With rev-vdW-DF2, we obtain for the reaction NCCN* → CCN* + N* on Ir(111) a TS N···C distance (bond cleavage) of 1.68 Å, a rigid-slab imaginary frequency at the first-order saddle point, given as a positive number of 472 cm-1, a q_ads(TS), net Bader charge of -0.93 e and a change in forward activation energy on including zero-point energy of -0.06 eV.

Calculations on Al-terminated CsCl-type NiAl(111) with 7.8 O atoms per nm², deposited at random and annealed (averaged over 2 configurations, surface cell area 128 Å²) with LAK + Boltzmann transport (remark: the same calculation in r2SCAN missed its lab check on pure metals) yield a degree of diffuse electron scattering, 1 - p (0 when purely specular) of 0.914 and a slope of film resistivity versus inverse thickness per surface, thick-film limit of 14.49 μΩ cm nm.

With DD-r2SCAN, we obtain for a B antisite on the N site in BN (boron nitride) (No. 216) (most stable geometry for each charge state) (remark: not checked against measurements) a trace of the relaxation volume tensor for q = -1, EF at the VBM of 4.9 Å³, a relaxation volume (charge state -1, electron reservoir at the CBM) of 4.3 Å³, a ∂E^f/∂ε_biax, (001) plane, tensile ε > 0, q = -1, EF = VBM of -196 meV/%, a rate of change of the formation energy with uniaxial-stress tensile strain along [110], q = -1, Fermi energy at the valence band edge, lowest value over orientations of -123 meV/% and a maximum strain derivative of the defect formation energy over orientations, uniaxial tension along [110], charge state -1, Fermi level at the VBM of -75 meV/%.

With ωB97X-D3(BJ), we obtain for gaseous ZrF4(thf)⁻ (doublet, anion of: tetrafluoro(tetrahydrofuran)zirconium) (remark: the ion is at best metastable) a Hirshfeld atomic charge of Zr of 0.44 e, a minimum Hirshfeld charge on a single F atom of -0.36 e, a highest Hirshfeld charge on any F atom of -0.35 e, a Hirshfeld charge on the tetrahydrofuran ligand of 0.00 e, a net Hirshfeld spin population at the Zr site of 0.86 and a minimum stockholder (Hirshfeld) spin population at an individual F atom of 0.01.

Calculations on the gas-phase proton-transfer reaction SiH(CH₃)₃ + CH₃OH → SiH(CH₃)₂(OCH₃) + CH₄ with ωB97M-V//ωB97X-D3(BJ) yield an Eckart tunnelling factor κ at 100 °C for the highest TS of 2.2, an Eckart tunnelling factor κ at 200 °C for the highest TS of 1.6, an Eckart tunnelling factor κ at 300 °C for the highest TS of 1.4 and an Eckart tunnelling factor κ at 400 °C for the highest TS of 1.2.

With rev-vdW-DF2//r2SCAN+rVV10, we obtain for the reaction O-Ru(EtCp)* + O3 → O-Ru(EtCpO3)* (oxidant's insertion; following O-H* + Ru(EtCp)(dmpd) → O-Ru(EtCp)* + Hdmpd; the grafted Ru is bonded to one O and one OH of the surface; dmpd = 2,4-dimethylpentadienyl) on α-cristobalite SiO₂(101) with single silanols (one OH per surface Si) at 4.9 per nm² (A = 1.63 nm² per surface cell) (remark: not checked against measurements) a reaction energy with the separated reactants as the zero of energy, to the product of -0.83 eV.

With detailed balance with unit sticking on r2SCAN+rVV10//rev-vdW-DF2, we obtain for adsorbed AlH(CH₃)F on Al-terminated Al₃Ta(110) (remark: the same calculation in rev-vdW-DF2 missed its lab check on binding energies) a log10 of the thermal desorption rate constant k_des in s⁻¹ at 200 °C of -6.0, a log10 of the thermal desorption rate constant k_des in s⁻¹ at 300 °C of -1.8 and a log10 of the thermal desorption rate constant k_des in s⁻¹ at 400 °C of 1.1.

With r²SCAN, we obtain for an O atom (bonded to 2 In and 1 Ga; 2.96 Å from the defect) at an O vacancy holding one H (charge -1; as H on metal; the missing O was bonded to 3 In and 1 Zn; nearest metals Zn at 1.5 Å, Zn at 1.7 Å, Zn at 1.8 Å, Zn at 2.4 Å and Zn at 3.2 Å) in amorphous InGaZnO4 (remark: not checked against measurements; a learned potential made the glass; metals trap two of the electrons, and in HSE06 such forms are almost never as stable as charge +1; includes a lasting rearrangement of the glass; without the cell's charged background, about 0.2 eV higher per unit of positive charge; with the core hole its sign may differ) a ΔEB(O 1s, initial state) with respect to the pristine-film O average of 0.12 eV and a defect-induced initial-state shift in the O 1s binding energy of the same atom of 0.29 eV.

With transition-state theory on ωB97M-V//r2SCAN+rVV10, we obtain for methoxo(methyl)bis(methylcyclopentadienyl)hafnium adsorbed on β-Si3N4(0001) with 6.0 OH and 6.0 NH per nm² (1.50 nm² cell, gas at 10 Pa) (remark: not checked against measurements; the slab has a lower form) a log10 θeq of the intact molecule at 250 °C, neglecting reactions of -5.1.

Calculations on an O atom (bonded to 4 Zn; 2.69 Å from the defect) at interstitial H (charge -1; as H on metal; nearest metals Zn at 1.7 Å, Zn at 1.7 Å, In at 2.8 Å, Ga at 3.0 Å and Zn at 3.4 Å) in amorphous In-Ga-Zn oxide (In:Ga:Zn = 1:1:4) with HSE06 on r2SCAN geometries (remark: such values missed their lab check; a learned potential made the glass; usually not the lowest form at this charge; the sign means little, as η is near 1) yield a ¹⁷O quadrupole coupling C_Q (eQV_zz/h) of 2.04 MHz.

Calculations on a surface O atom (bonded to 2 H and Hf; donating an H bond to O; 0.1 Å below the adsorbate-free surface's top heavy atom) beside reacted SiCl4 (split into Cl3Si (on O) and Cl (on Hf)) on am-HfO₂ with a surface OH concentration of 6.7 per nm² (θ = 0.84 nm⁻²) with PBEsol ΔSCF on r2SCAN+rVV10 geometries (remark: its lab check passed, but had no case like this; one small patch, and a learned potential made the glass; other products may be lower) yield an O 1s BE (vs. E_vac of the adsorbate-free surface, one-point calibration to experiment) of 538.75 eV and an O 1s relative binding energy (substrate line set to zero) of 4.24 eV.

Calculations on a Zn atom (neighbours O at 1.91, 1.99 and 2.06 Å; nearest metal Zn at 2.87 Å; 1.91 Å from the defect) at an O vacancy (charge +1; the missing O was bonded to 4 Zn; nearest metals Zn at 1.9 Å, Zn at 1.9 Å, Zn at 2.1 Å, Zn at 2.8 Å and Ga at 3.3 Å) in amorphous oxide of Ga and Zn in the atomic ratio 1:1 with HSE06 on r2SCAN geometries (remark: a learned potential made the glass; this form is never the stable one in HSE06) yield a spin-up minus spin-down s-electron count in the atomic PAW sphere of 0.045 electrons, an α minus β p-electron population in the atom's PAW sphere of 0.033 electrons and an on-site d spin population (PAW sphere) of 0.011 electrons.

Calculations on substitutional La on the Si site in hafnon (hafnium(IV) silicate) with DD-RSH-CAM (remark: less sure for a partly filled d or f shell; a charge may not be stable; this method missed its lab check) yield an E(0/-) - E_VBM of 3.29 eV and an E_CBM - E(0/-) of 5.57 eV.

Calculations on the elementary step Al(CH₃)I₂* → AlI₂* + CH₃* on θ-CuAl₂(001) with Al termination with optB88-vdW//rev-vdW-DF2 (remark: the same calculation in rev-vdW-DF2 missed its lab check) yield an Ea from the adsorbed reactant of 0.81 eV and a transition-state level on the energy profile, with the gas-phase reactant as zero of -1.23 eV.

With LAK + Boltzmann transport with a constant mean free path, we obtain for Sr2N (R-3m) (r2SCAN structure) (remark: not checked against measurements; without dispersion, so weakly bound layers or chains may lie too far apart) a relative resistivity change in a transverse magnetic field (orbital effect, averaged over three axes, B times mean free path of 100 T nm) of 0.20 %, a relative resistivity change in a transverse magnetic field (orbital effect, averaged over three axes, B times mean free path of 1000 T nm) of 16 %, an orbital Δρ/ρ (B ∥ I, three-axis average, Bℓ = 100 T nm) of 0.17 % and an orbital Δρ/ρ (B ∥ I, three-axis average, Bℓ = 1000 T nm) of 15 %.

Calculations on the cleavage of the Y–O bond by H₃PO₄ in water for the Y(OH)F(H₂O)-OY(OH)₂(H₂O) cluster model of Y₂O₃ (with 3 extra explicit water molecules and 1 M etchant, route where the new group first attaches to the metal) with ωB97M-V/C-PCM//B3LYP-D4 (remark: this method missed its lab check; the change with temperature is unreliable; the vibrations don't confirm a saddle; the metal has fewer neighbors than in many solids, so may react far more easily than its film; the metal may hold too few waters; ωB97M-V's barriers on metals are below measured ones; forms with a further bridge, which can be much lower, were left out) yield a log10(k_Eyring/s⁻¹) per bond at 80 °C with 1 mol/L etchant of 9.7 and a log10(k_Eyring/s⁻¹) per bond at 160 °C with 1 mol/L etchant of 10.4.

Calculations on a Se atom (bonded to 2 H, and to Cu of the surface) of intact adsorbed H2Se on adsorbate-free Cu (111) facet (θ = 1.14 nm⁻²) with r2SCAN ΔSCF on r2SCAN+rVV10 geometries (remark: its lab check passed, but had no case like this; its calibration, in a metal, may not carry over) yield a Se 3d5/2 BE (vs. EF, one-point calibration to experiment) of 56.30 eV.

Calculations on the reaction Cl* + H* → HCl(g) (recombinative desorption) at the two atoms of one dimer (Si-Cl and Si-H) on otherwise clean Si(001)-2×1, with one P atom in the nearest like top site that isn't bonded to the site (2.36 nm² cell) with r2SCAN+rVV10 (remark: this method missed its lab check on barriers; no saddle was found) yield an E_act of 2.95 eV.

Calculations on the Mn_Mo-V_Se defect pair in a free-standing 2H-MoSe₂ monolayer with rev-vdW-DF2 (remark: its spin or shape changed in this method; not checked against measurements) yield a formation energy when neutral (from α-Mn, bcc Mo and solid Se) of 3.51 eV.

With r2SCAN-D4//ωB97X-D3(BJ), we obtain for gaseous PH2I (name: iodophosphine) (remark: not checked against measurements) an adiabatic IP of 9.05 eV, an electron affinity (vertical) of 0.21 eV, an electron affinity (adiabatic) of 1.36 eV and a vertical detachment energy of the anion of 2.35 eV.

With r²SCAN, we obtain for an O atom (bonded to 3 Ga; 2.81 Å from the defect) at interstitial H (charge -1; as H on metal; nearest metals Ga at 1.6 Å, Ga at 1.9 Å, Ga at 2.8 Å, Ga at 2.9 Å and Ga at 2.9 Å) in am-Ga₂O₃ (remark: such values missed their lab check; a learned potential made the glass; usually not the lowest form at this charge) a ¹⁷O quadrupole coupling C_Q (eQV_zz/h) of 3.31 MHz and an EFG asymmetry parameter η of 0.88.

With RPBE//rev-vdW-DF2, we obtain for Si₂Cl₆* → SiCl₂SiCl₃* + Cl* on O-precovered, Si-terminated tetragonal MoSi₂(112) (9.7 O/nm²) (in-plane cell area 1.24 nm²) (remark: not checked against measurements; the surface itself rearranges; the layer rearranges into a lower form than its reference; the layer has a lower arrangement that the search missed; the search may have missed a lower arrangement of the layer; may include a further rebuilding of the surface) a ΔEr (each adsorbed species calculated separately) of -0.90 eV.

Calculations on the reaction [Mg(H₂O)₆]²⁺ + C₄H₄O₆²⁻ ⇌ [Mg(C₄H₄O₆)(H₂O)₅] + H₂O in aqueous solution (ligand, in any protonation state: L-tartrate) with r2SCAN-D4/SMD//B3LYP-D4 with 12 explicit outer waters (remark: the same calculation in ωB97M-V/SMD missed its lab check; the method's mean absolute error on like measurements is 1.9 log units) yield a decadic logarithm of the complexation constant at 25 °C of 6.0.

With scalar-relativistic CCSD(T), we obtain for the F + Mn system (two neutral atoms in free space) (classical trajectories on the repulsive branch of the lowest potential curve found, at the stated c.m. energy) (remark: not checked against measurements) a cross section for momentum transfer at an energy of 100 eV of 2.20 Å², a cross section for momentum transfer at an energy of 300 eV of 1.24 Å², a cross section for momentum transfer at an energy of 1000 eV of 0.619 Å² and a cross section for momentum transfer at an energy of 3000 eV of 0.271 Å².

With r²SCAN, we obtain for an O atom (bonded to 3 In; 3.39 Å from the defect) at an O vacancy (charge +2; the missing O was bonded to 4 In; nearest metals In at 2.1 Å, In at 2.4 Å, In at 2.6 Å, In at 2.6 Å and Zn at 3.4 Å) in amorphous 10:1:1 indium-gallium-zinc oxide (remark: such values missed their lab check; a learned potential made the glass) a ¹⁷O quadrupole coupling C_Q (eQV_zz/h) of 4.48 MHz and an EFG asymmetry parameter η of 0.43.

With PBEsol, we obtain for an O vacancy in a stack of orthorhombic Hf0.5Zr0.5O2 between TiN(111) electrodes (interface #1, 1.1 Å from the electrode's outermost atomic layer, first shell of 3 Ti and 1 Zr, 6.3×10¹³/cm²) (remark: one site in one model; the oxide holds a little charge at the Fermi level; only its sign was checked against measurements) an electron injection barrier shift (positive = EWF increase) of -0.02 eV.

With ωB97X-D3(BJ), we obtain for the gas-phase protolysis Cu(acac)2 + HCOOH → Cu(HCOO)(acac) + Hacac (Hacac: acetylacetone (enol), acac: acetylacetonate) a R_Cu–O (reacting bond in reactant 1) of 1.92 Å, a Cu–O Mayer bond order in the first reactant (reacting bond) of 1.16, a Hirshfeld stockholder charge of the first reactant's copper atom of 0.65 e, a reacting H-O bond distance in reactant 2 of 0.97 Å and a second-reactant Mayer bond order for the H–O bond that undergoes reaction of 0.95.

With DD-r2SCAN + one-dimensional multiphonon theory with HSE06 coupling, we obtain for substitutional Ni on the Al site in wurtzite aluminium nitride (N↑ − N↓ equivalent to 3 μB at q = 0 and 2 μB at q = -1) (remark: from an extrapolated curve; other routes probably dominate; such values missed their lab check badly, and real capture can be far faster) a direct multiphonon hole capture cross-section at 300 K, charge state -1 of 1e-22 cm².

With B2GP-PLYP-D3(BJ)//ωB97X-D3(BJ), we obtain for the gas-phase dissociative ionization e⁻ + GeCl4(PMe3) → GeCl3(PMe3) + Cl⁺ + 2 e⁻ (remark: not checked against measurements) a 0 K thermochemical threshold energy of 16.10 eV.

Calculations on the reaction N2H4* → 2 NH2* on Ru(0001) precovered with 1.3 PhEt per nm² (1.59 nm² cell, PhEt: ethylbenzene) with r2SCAN+rVV10//rev-vdW-DF2 (remark: the same calculation in rev-vdW-DF2 missed its lab check on clean surfaces' barriers) yield an Ea from the adsorbed reactant of 0.39 eV and a reverse activation barrier from the separately adsorbed products of 2.19 eV.

Calculations on the Si-terminated TaSi₂(101̄2) slab with Br substituted at one Si site 0.4 Å below the surface (Br moves off-site on relaxation) with r2SCAN+rVV10 on rescaled rev-vdW-DF2 geometries (remark: the same calculation in rev-vdW-DF2 missed its lab check on pure metals) yield an E_sub (Br from HBr(g) − ½H₂(g), Si to Si(s)) of -1.26 eV and an E_seg (vs. equivalent site 4.2 Å deep, negative when this site is preferred) of -4.91 eV.

With r2SCAN on HSE06 geometries, we obtain for a N interstitial defect in α-aluminum(III) oxide (charge +2, spin 1/2, about C1 symmetry, nucleus: O with 4 Al at 1.87 to 1.93 Å, 2.28 Å from the atom with the most spin) (remark: a lower, rearranged state exists; the sign means little, as η is near 1) a ¹⁷O NQCC of -2.53 MHz.